Task: estimate the DFT (PBEsol) result for monoclinic GeSi₃ [Cm, no. 8] (-0.75% uniaxial strain along [100]).
Answer: directionally averaged hole effective mass (harmonic mean) 0.199 m_e, total energy per atom referenced to zero strain 0.528 meV per atom and stress along the uniaxial loading direction (positive for tension) -1.099 GPa

Q: What does DFT (PBE) give for orthorhombic Hf₂SnN₄ [Imma, no. 74]?
A: The directionally averaged hole effective mass (harmonic mean) is 0.587 m_e.

Q: What does DFT (LDA) give for hexagonal MoWSe₂Te₂ [P-6m2, no. 187] (+1.5% biaxial strain in the (0001) plane, other dimensions held) (remark: doubtful: the gap is so narrow that the bands may be inverted)?
A: The directionally averaged hole effective mass (harmonic mean) is 0.505 m_e.

Task: estimate the DFT (PBE) result for tetragonal CdPbCs₂Cl₆ [P4/mmm, no. 123] (+1% biaxial strain in the (001) plane).
Answer: directionally averaged hole effective mass (harmonic mean) 0.263 m_e